SiO₂ (amorphous, 4.1 surface OH per nm²), N atom (in C6H6N; bonded to H and C, and to Si of the surface) of the adsorbed product of the step OH* + aniline → NHPh* + H2O, surface coverage 0.69 nm⁻² by r2SCAN on r2SCAN+rVV10 geometries (remark: one small patch, and a learned potential made the glass; the surface is metastable, as it has a lower form; the product may have lower forms) → Bader charge on N in the ground state -1.63 e, final-state partial charge on N from Bader analysis, including the charge of the core hole -1.38 e, core-hole-induced increase in the adsorbate's Bader electron count (overestimates CT) 0.16
amorphous indium-gallium oxide (1:1 In:Ga), In atom (neighbours O at 2.03, 2.07 and 2.08 Å; nearest metal Ga at 2.93 Å; 1.49 Å from the defect) with the most spin in its sphere at an O vacancy (charge +1; the missing O was bonded to 1 In and 2 Ga; nearest metals In at 1.5 Å, Ga at 1.8 Å, Ga at 3.5 Å, Ga at 3.5 Å and In at 3.5 Å) by r²SCAN (remark: not checked against measurements; a learned potential made the glass; this method's Ga and In couplings were 30 to 70% too small in two measured radicals; the isotropic part lacks core polarization; this form is never the stable one in HSE06) → isotropic hyperfine constant A_iso of ¹¹⁵In 2316 MHz, principal value of A(¹¹⁵In) with the smallest magnitude 2216 MHz, principal value of A(¹¹⁵In) with the second-largest magnitude 2223 MHz, largest-magnitude principal value of the ¹¹⁵In hyperfine tensor 2509 MHz
N on O's site in amorphous InGaZnO4 of low density (5.24 g/cm³), at an O site originally bonded to Ga at 1.84 Å, Ga at 1.84 Å, Zn at 2.04 Å by HSE06 (relaxed in HSE06) (remark: a learned potential made the glass; not checked against measurements, and a related check on crystals missed; one site in one model) → correlation energy U 0.56 eV
NH₂/NH-terminated β-Si₃N₄(0001) with 6.0 NH₂ nm⁻² and 6.0 NH nm⁻², Si atom (in Cl4Si2; bonded to 3 Cl and Si, and to N of the surface) of the adsorbed product of the step N-H* + N-Si(SiCl3)Cl2* → (N)2Si(SiCl3)Cl* + HCl (earlier: Si2Cl6 binds at N-H and loses Cl as HCl; SiCl3 = trichlorosilyl), surface coverage 0.67 nm⁻² by PBEsol ΔSCF on r2SCAN+rVV10 geometries (remark: its lab check passed, but had no case like this; the product may have lower forms) → binding energy Eb of the silicon 2p3/2 level with respect to the vacuum level of the surface without adsorbates (calibrated to one measured line) 105.92 eV, Si 2p3/2 chemical shift referenced to the substrate's own Si 2p3/2 line 1.37 eV